YPdAl5 (P4/mmm) was studied in DFT-PBEsol, where its N(E) within ~0.2 eV of E$_{F}$ equals 0.312 states/eV per atom, its G$_{VRH}$ equals 63.99 GPa, its VRH-averaged elastic modulus E equals 157.1 GPa, its stiffness matrix element C11 equals 204.5 GPa, its stiffness matrix element C12 equals 22.91 GPa and its stiffness matrix element C13 equals 53.53 GPa.
GeTe (Pm-3m) was studied in DFT-PBEsol, where its N(E) within ~0.2 eV of E$_{F}$ equals 0.632 states/eV per atom and its mean carrier speed at the Fermi energy equals 10.18 10⁵ m/s.
Rb$_{2}$TaBr$_{6}$ (Fm$\bar{3}$m) (on the lattice of Cs2TaBr6) was studied in DFT-HSE06, where its N(E) within ~0.2 eV of E$_{F}$ equals 1.098 states/eV per atom and its stiffness matrix element C44 equals 5.20 GPa.
Within DFT (LDA), Hf$_{2}$IrRhFe$_{2}$Ga$_{2}$ (P$\bar{4}$m2) is found to have a N(E) within ~0.2 eV of E$_{F}$ of 0.160 states/eV per atom.
Within DFT (LDA), Ta$_{2}$NbRe$_{4}$ (C2/m) is found to have a N(E) within ~0.2 eV of E$_{F}$ of 0.639 states/eV per atom.
Sc$_{6}$RuTe$_{2}$ (P$\bar{6}$2m) was studied in DFT-HSE06, where its N(E) within ~0.2 eV of E$_{F}$ equals 0.611 states/eV per atom.
Within DFT-PBEsol, Co$_{2}$Au$_{2}$GaSb (P$\bar{6}$m2) is found to have a N(E) within ~0.2 eV of E$_{F}$ of 0.780 states/eV per atom.
Within DFT-PBEsol, Pd4In3Sn2Sb (P3m1) (on the lattice of Au4In3Sn2Sb) is found to have a N(E) within ~0.2 eV of E$_{F}$ of 0.403 states/eV per atom.
Within DFT-PBEsol, Ni$_{3}$Fe$_{3}$Cu$_{2}$ (Cmmm) is found to have a N(E) within ~0.2 eV of E$_{F}$ of 0.783 states/eV per atom, a near-E$_{F}$ spin polarization of -54.17 % and a largest local magnetic moment (spin contribution) of 2.769 μB.
Ir$_{3}$Al (I4/mcm) was studied in DFT-PBEsol, where its N(E) within ~0.2 eV of E$_{F}$ equals 0.781 states/eV per atom.
Within DFT (LDA), Fe$_{7}$Mn$_{3}$ (P3m1) is found to have a N(E) within ~0.2 eV of E$_{F}$ of 1.235 states/eV per atom.
Within DFT-r2SCAN, MnCo$_{2}$Ga$_{3}$ (P4/mmm) is found to have a N(E) within ~0.2 eV of E$_{F}$ of 0.397 states/eV per atom, a near-E$_{F}$ spin polarization of -22.99 %, a G$_{VRH}$ of 69.27 GPa, a VRH-averaged elastic modulus E of 180.2 GPa, a stiffness matrix element C11 of 234.0 GPa and a stiffness matrix element C12 of 108.3 GPa.
Ba2ZnCd (Imm2) was studied in DFT-HSE06 (remark: doubtful), where its N(E) within ~0.2 eV of E$_{F}$ equals 0.789 states/eV per atom.
Ru$_{2}$RhNi$_{2}$Ga$_{5}$ (R$\bar{3}$m) (+1% uniaxial strain along [0001], other dimensions held) was studied in rSCAN, where its N(E) within ~0.2 eV of E$_{F}$ equals 0.393 states/eV per atom.
Within PBEsol+SOC, ScTiCu$_{4}$ (P4/mmm) is found to have a N(E) within ~0.2 eV of E$_{F}$ of 0.456 states/eV per atom, a largest local magnetic moment (spin contribution) of 0.229 μB and a maximum on-site orbital magnetic moment (absolute value) of 0.003 μB.
CoAg (R$\bar{3}$m) (at 2 GPa) was studied in DFT-PBEsol, where its N(E) within ~0.2 eV of E$_{F}$ equals 1.138 states/eV per atom, its mean carrier speed at the Fermi energy equals 3.191 10⁵ m/s, its near-E$_{F}$ spin polarization equals -74.53 %, its largest local magnetic moment (spin contribution) equals 1.740 μB and its m$_{L}$ (most magnetic element) equals 0.091 μB.